Simulation summary

Be4OF6 in C2 was studied in r²SCAN+rVV10, where its E_f equals -3.40 eV per atom. CsLu3O5 in Pmmm, no. 47 was studied in r²SCAN+rVV10, where its E_f equals -3.42 eV per atom. Na3Co4S8 in P-3m1, no. 164 was studied in DFT (PBE), where its E_f equals -0.62 eV per atom. NiBN in R3m, no. 160 was studied in DFT (r2SCAN), where its E_f equals -0.75 eV per atom. Within DFT (r2SCAN), OsBr4 in Cmmm is found to have an E_f of -0.25 eV per atom. NbIBr3 in C2/m, no. 12 was studied in DFT (r2SCAN), where its E_f equals -0.96 eV per atom. TaNb2SiB in Pmc21, no. 26 was studied in DFT (PBE), where its E_f equals -0.65 eV per atom. Li5CuO4 in C2/m was studied in r²SCANh, where its E_f equals -1.72 eV per atom. Within DFT (PBE), ZrV2C2 in P21212, no. 18 is found to have an E_f of -0.50 eV per atom. Within PBE+D3, (POBr3)2(Br2) in P-1, no. 2 is found to have an E_f of -0.61 eV per atom. Within DFT (r2SCAN), LuIr3 in Pm-3m, no. 221 is found to have an E_f of -0.55 eV per atom. Within DFT (r2SCAN), LiThRhPb in F-43m, no. 216 is found to have an E_f of -0.61 eV per atom. V2Ru3Ge2 in R3m was studied in DFT (PBE), where its E_f equals -0.33 eV per atom. Y4Bi2F in I4/mmm was studied in DFT (r2SCAN), where its E_f equals -1.25 eV per atom. NbSiSe4Br4 in P-1 was studied in DFT (LDA), where its E_f equals -0.61 eV per atom. Within r²SCAN+U, YCrTeO6 in P-31c is found to have an E_f of -2.41 eV per atom. Within DFT (r2SCAN), Cs2FeF6 in I4/mmm, no. 139 is found to have an E_f of -2.73 eV per atom. Within DFT (r2SCAN), MoIr in P4/mmm, no. 123 is found to have an E_f of -0.32 eV per atom. Li3B5O9 in C2 was studied in DFT (r2SCAN), where its E_f equals -2.51 eV per atom. Within DFT (r2SCAN), PbBiO2F in Pm is found to have an E_f of -1.64 eV per atom. K2S2O7 in Cm, no. 8 was studied in DFT (PBE), where its E_f equals -1.65 eV per atom. In experiments on K2S2O7 (monoclinic, C2/c), the formation enthalpy is -1984.5 kJ/mol (298 K). ZrSnS3 in Pnma, no. 62 was studied in DFT (r2SCAN), where its E_f equals -1.29 eV per atom. CaYCuS3 in Cmcm was studied in hybrid DFT (HSE06), where its E_f equals -1.84 eV per atom. VFe3 in P42/mnm, no. 136 was studied in DFT (r2SCAN), where its E_f equals -0.11 eV per atom.